A (100)-oriented surface of ScSi2V (space group Pmn2_1, no. 31) (5.4 Å thin film) was studied in PBE, where its work function equals 3.83 eV.
Within LDA, the (10-10) surface of HfN (space group P63/mmc) (8.2 Å film) is found to have a work function of 3.96 eV. When HfN (Fm-3m) is measured, the work function is 3.7 eV.
Within r2SCAN+rVV10, the (100) surface of ThFe2CSi (space group Cmcm) (3.9 Å film) is found to have a work function of 4.06 eV.
A (11-20)-oriented surface of NSr2 (space group R-3m, no. 166) (9.5 Å thin film) was studied in r2SCAN+D3(BJ), where its work function equals 2.19 eV.